First-principles data

Calculations on a Zn atom (neighbours O at 1.95, 1.96 and 2.00 Å; H at 1.73 Å; nearest metal Zn at 3.04 Å; 1.73 Å from the defect) at an O vacancy holding two H (charge +1; as two H on metals; the missing O was bonded to 2 In and 2 Zn; nearest metals Zn at 2.1 Å, In at 2.3 Å, In at 2.5 Å, In at 3.0 Å and Zn at 3.3 Å) in amorphous indium zinc oxide with an atomic In:Zn ratio of 2:1 with HSE06 on r2SCAN geometries (remark: a learned potential made the glass; the structure isn't a minimum in HSE06; the isotropic part lacks core polarization; this form is never the stable one in HSE06) yield a ⁶⁷Zn isotropic hyperfine parameter A_iso of -10.5 MHz, a principal value of A(⁶⁷Zn) with the smallest magnitude of -2.6 MHz, a ⁶⁷Zn HFC tensor principal value of intermediate magnitude of -12.6 MHz and a principal ⁶⁷Zn hyperfine coupling constant of largest magnitude of -16.3 MHz.